Calculated properties

Compound & Symmetry & System & Method & Remark & Formation enthalpy [eV] \\
\hline
cubic CaYAgCu & F$\bar{4}$3m & neutral vacancy on the calcium sublattice (VCa), 32-atom host supercell, chemical potentials taken from the elemental phases & PBEsol & - & 2.16 \\
monoclinic Sn$_{4}$Ge$_{2}$S$_{3}$Te$_{3}$ & Pm & neutral tin on the tellurium site (SnTe) (next to 6 Sn), 24-atom host supercell, chemical potentials taken from the elemental phases & HSE06 & doubtful: it includes the strain energy of another functional's geometry & 1.52 \\
Zr4CuN2 & P21/m & neutral Zr vacancy (4-fold site), 28-atom cell, from the pure elements & PBEsol & - & 4.87 \\
CaTi4O8 & R-3m & neutral O vacancy (site 2 of 2), 26-atom cell, from the pure elements & PBEsol & - & 5.84 \\
trigonal La$_{3}$Sb$_{2}$S & P$\bar{3}$m1 & neutral sulfur on the antimony site (SSb), 24-atom host supercell, chemical potentials taken from the elemental phases & PET-OMAD-S (machine-learned potential) & - & -1.80 \\
monoclinic Li$_{5}$AlS$_{4}$ & P2$_{1}$/m & neutral vacancy on the sulfur sublattice (VS) (site 2 of 3), 40-atom host supercell, chemical potentials taken from the elemental phases & r2SCAN & - & 4.24 \\
tetragonal AgAlGeS$_{4}$ & I$\bar{4}$ & neutral vacancy on the sulfur sublattice (VS), 35-atom host supercell, chemical potentials taken from the elemental phases & r2SCAN & - & 2.39 \\
B2 ScZn & Pm$\bar{3}$m & neutral zinc on the scandium site (ZnSc), 32-atom cell, Sc-rich growth conditions & PET-OMat-S (machine-learned potential) & - & 1.43 \\
tetragonal BaSrGa$_{2}$Al$_{2}$ & P4mm & neutral vacancy on the gallium sublattice (VGa) (site 2 of 2), 24-atom host supercell, chemical potentials taken from the elemental phases & rMS-RPBEl & doubtful: it includes the strain energy of another functional's geometry & 1.85 \\
tetragonal La$_{2}$Pd$_{3}$ZnGe$_{4}$ & P$\bar{4}$m2 & neutral zinc self-interstitial (Zn$_{i}$), 30-atom host supercell, chemical potentials taken from the elemental phases & r2SCAN & - & 1.92 \\
tetragonal Y$_{2}$PtGa$_{8}$ & P4/mmm & neutral vacancy on the gallium sublattice (VGa) (site 3 of 3), 33-atom host supercell, chemical potentials taken from the elemental phases & HSE06 & doubtful: it includes the strain energy of another functional's geometry & 0.72 \\
trigonal Hf$_{2}$Nb$_{4}$CN$_{5}$ & P3m1 & neutral nitrogen on the carbon site (NC), 48-atom host supercell, chemical potentials taken from the elemental phases & MACE-MPA-0 (machine-learned potential) & - & -1.82 \\